First-principles data

Crystal & Space group & System & Method & (0001) out-of-plane strain [%] \\
\hline
Ge$_{2}$SbGaTe$_{5}$ & P3m1 & +2% biaxial strain in the (0001) plane & rev-vdW-DF2 & -2.456 \\
InGaO$_{3}$ (indium gallium oxide) & R3c & +1.5% biaxial strain in the (0001) plane & GGA-PBEsol & -1.276 \\
LiOsO$_{3}$ (lithium osmium oxide) & R$\bar{3}$c & -3% biaxial strain in the (0001) plane & r²SCAN & 3.688 \\
Zr$_{2}$Fe$_{3}$Ge (zirconium iron germanide) & P6$_{3}$/mmc & -1.2% biaxial strain in the (0001) plane & DFT-LDA & 1.036 \\
VSe2 & P-3m1 & +1.5% biaxial strain in the (0001) plane & PBE+D3(BJ) & -1.311 \\
CuSb$_{2}$GaTe$_{5}$ & P3m1 & +1.2% biaxial strain in the (0001) plane & PBE+D3(BJ) & -1.403 \\
Al4Zr2C5 & R-3m & -0.75% biaxial strain in the (0001) plane & r²SCAN & 0.307 \\
InGa$_{2}$AlO$_{6}$ (indium gallium aluminum oxide) & R3 & -2.4% biaxial strain in the (0001) plane & GGA-PBEsol & 1.910 \\
wurtzite LiF & - & +1% biaxial strain in the (0001) plane & GGA-PBEsol & -1.458 \\
InAlPSb & R3m & +2% biaxial strain in the (0001) plane & r²SCAN & -1.012 \\
intermetallic Co$_{2}$Cu$_{3}$ & R$\bar{3}$m & +1.5% biaxial strain in the (0001) plane & GGA-PBEsol & -0.942 \\
intermetallic Fe$_{2}$Pt$_{3}$ & R$\bar{3}$m & -0.5% biaxial strain in the (0001) plane & DFT-LDA & 0.482 \\
ZrTa$_{6}$C$_{7}$ (zirconium tantalum carbide) & R$\bar{3}$m & -0.75% biaxial strain in the (0001) plane & GGA-PBEsol & 0.534 \\
ZrTaNb$_{4}$N$_{6}$ (zirconium tantalum niobium nitride) & P3m1 & -0.75% biaxial strain in the (0001) plane & GGA-PBEsol & 0.389 \\
Au$_{2}$CuGe$_{3}$ (gold copper germanide) & P$\bar{3}$m1 & -0.75% biaxial strain in the (0001) plane & GGA-PBE & 0.641 \\
Ca$_{3}$SnI$_{8}$ (calcium tin iodide) & P3m1 & -0.5% biaxial strain in the (0001) plane & rev-vdW-DF2 & 0.394 \\
Ti4HfCN4 & R3m & -1.5% biaxial strain in the (0001) plane & GGA-PBEsol & 1.080 \\
MgB2ZrO6 & R-3 & -0.75% biaxial strain in the (0001) plane & GGA-PBEsol & 0.694 \\
In$_{4}$Te$_{2}$SeS & P3m1 & +1.5% biaxial strain in the (0001) plane & PBE+D3(BJ) & -1.174 \\
Ca$_{2}$LaFeO$_{6}$ (calcium lanthanum iron oxide) & R$\bar{3}$ & -1.2% biaxial strain in the (0001) plane & GGA-PBE & 0.833 \\
CaHgOS & P6$_{3}$mc & +0.8% biaxial strain in the (0001) plane & r²SCAN & -0.708 \\
Ta$_{2}$WMoSe$_{8}$ (tantalum tungsten molybdenum selenide) & P3m1 & +1.5% biaxial strain in the (0001) plane & PBE+D3(BJ) & -0.492 \\
Zn$_{6}$S$_{3}$SeTe$_{2}$ & P3m1 & -1.6% biaxial strain in the (0001) plane & GGA-PBEsol & 1.005 \\
Al$_{2}$PAs & P3m1 & -1% biaxial strain in the (0001) plane & DFT-LDA & 0.557 \\
Hg$_{7}$ZnSe$_{3}$Te$_{5}$ & R3m & +2.25% biaxial strain in the (0001) plane & GGA-PBEsol & -1.790 \\
Sc$_{5}$PtSb$_{3}$ (scandium platinum antimonide) & P6$_{3}$/mcm & +1.5% biaxial strain in the (0001) plane & GGA-PBE & -0.936 \\
NaSrP (sodium strontium phosphide) & P$\bar{6}$2m & -0.5% biaxial strain in the (0001) plane & GGA-PBE & 0.235 \\
Ga$_{2}$AsSb & P3m1 & +1% biaxial strain in the (0001) plane & GGA-PBE & -0.349 \\
intermetallic YbCrMnBi$_{2}$ & P3m1 & +2% biaxial strain in the (0001) plane & GGA-PBE & -1.954 \\
SnGe$_{7}$ (tin germanide) & P3m1 & +3% biaxial strain in the (0001) plane & GGA-PBEsol & -1.072 \\
1T-NbTe2 & P-3m1 & -1.5% biaxial strain in the (0001) plane & PBE+D3(BJ) & 1.419 \\
CdCu2O3 & P3m1 & -0.8% biaxial strain in the (0001) plane & GGA-PBEsol & 0.838 \\